Simulation summary

| crystal | space group | functional | average interband dielectric loss factor ε″ over the 800–2500 nm band |
|---|---|---|---|
| YHf2Ru3 | #123 | r²SCAN | 17 |
| Er2AlSi2 | Immm | r²SCAN | 18 |
| La3Ni7B2 | #166 | r²SCAN | 37 |
| Ni3InSnS2 | #166 | r²SCAN | 26 |
| NbMo7 | #123 | r²SCAN | 29 |
| Ni3Pt | #123 | r²SCAN | 39 |
| Zr5O2 | C2/c | r²SCAN | 35 |
| VRh2Cu | #59 | r²SCAN | 54 |
| HfCuSiP | #129 | r²SCAN | 26 |
| BaNiSi | #62 | r²SCAN | 30 |
| Ta2Pd9Zn | P4/mmm | r²SCAN | 28 |
| MgCo2IrC | #123 | r²SCAN | 24 |